{"formula": "Mo(110) (clean surface)", "case": "bis(cyclopentadienyl)dihydridomolybdenum adsorbed on a full inhibitor layer of acetic acid (bound by AcOH → C2H3O* + O* + ½ H2; 3.9 per nm²), simulation cell cross-section 1.54 nm²", "xc": "r²SCAN+rVV10", "d(H_ads–Mo_surf), shortest [Å]": 3.18, "height of the precursor Mo atom above the topmost heavy atom of the undisturbed layer [Å]": 2.4, "adsorbate net charge from Bader analysis [e]": 0.10}